| Compound | System | Functional | Remark | Result |
|---|---|---|---|---|
| reaction Ir(EtCp)(chd)* → Ir(cyclo[CH2CHCHCHCHCH])(EtCp)* + H* on Ir(111) | chd: 1,3-cyclohexadiene | harmonic transition-state theory on optB88-vdW//rev-vdW-DF2 | the same calculation in rev-vdW-DF2 missed its lab check on barriers | log10 k_fwd (s⁻¹) at 200 °C 8.7; log10 k_fwd (s⁻¹) at 300 °C 9.6; log10 k_fwd (s⁻¹) at 400 °C 10.2; 300 °C reverse rate constant per site at unit coverages, log10(k/s⁻¹) -12.5; log10 γ at 300 °C, γ = reaction probability per gas-surface collision 0.0 |
| formation of surface-bound cyclopentadienyl and SiI from adsorbed cyclo[CH(SiI)CHCHCHCH] on the Si termination of tetragonal MoSi2(112) | - | harmonic transition-state theory on r²SCAN+rVV10//rev-vdW-DF2 | the same calculation in rev-vdW-DF2 missed its lab check on barriers | log10 k_fwd (s⁻¹) at 200 °C 2.7; log10 k_fwd (s⁻¹) at 300 °C 4.5; log10 k_fwd (s⁻¹) at 400 °C 5.8 |